Compound	Space group	measured	Functional	Remark	Formation enthalpy [eV per atom]
SnMgAg2Se2Te2	C2	-	LDA	doubtful: it includes the strain energy of another functional's geometry	-0.31
CH3I	P2_1/c	-	PET-OMat-S+D3(BJ) (machine-learned potential)	doubtful: it relaxed to a cell whose proportions differ from the given one's by over 8%	-0.22
PdAgSn4	P4/mmm	-	PET-OMAD-S (machine-learned potential)	-	-0.22
InAl2GaAs2P2	Cm	-	WC	doubtful: it includes the strain energy of another functional's geometry	-0.38
Rh2CoFe5	P4/mmm	-	vdW-DF2	doubtful: it includes the strain energy of another functional's geometry	0.06
CsCN	R3m	CsCN (Pm-3m): formation enthalpy -27 kcal/mol (298 K)	PBEsol	-	-0.22
rutile NbO2	-	formation enthalpy -190.9 kcal/mol, or -2.759 eV/atom (tetragonal, TiO2 type, 298 K)	SevenNet-0 (machine-learned potential)	-	-2.45
Bi3Cu2Ag4Au3	P3m1	-	r2SCAN+D3(BJ)	-	0.24